Crystal & Symmetry & Case & Theory & Result \\
\hline
Rb$_{5}$Co$_{2}$O$_{4}$ & P-1, no. 2 & - & LDA & largest spin moment on one atom 2.185 μB \\
La$_{2}$AuZnSi$_{2}$ & P-6m2, no. 187 & v$_\text{La}^{×}$, 24-atom host supercell & TM & density of states within about 0.4 eV of the Fermi level 0.522 states/eV per atom \\
TiGeSe$_{6}$ & P-1, no. 2 & Zr$_\text{Ti}$, 1 in every 4 substituted & rVV10 & substitution energy -0.65 eV \\
RhAu$_{2}$Zn$_{3}$ & P4/mmm, no. 123 & - & PBEsol & energy of formation -0.30 eV/atom \\